Computed values

According to r2SCAN, the (100) surface of SrRh2Sn2 (I4/mmm) (8.8 Å film) has a work function of 3.87 eV.

According to r²SCAN+rVV10, a sheet of VSe5 (Cmcm) (number of layers: 2) has a net magnetic moment μ of 0.17 μ_B/atom.

At the r²SCAN+D3(BJ) level, chlorine substituting for selenium (Cl_{Se}) (site 4 of 7) in Ta2Hf3S3Se7 (P3m1) (substituted fraction x = 1/21) shows a ΔE_sub of -0.58 eV.

At the PET-OMat-S (machine-learned potential) level, TiRuCoGe (F-43m) shows a G_H of 38.29 GPa, an aggregate Young's modulus Y (VRH) of 107.9 GPa, a c11 of 208.9 GPa, a c12 of 190.7 GPa, a c44 of 88.68 GPa and a Poisson's ratio (Hill) of 0.409.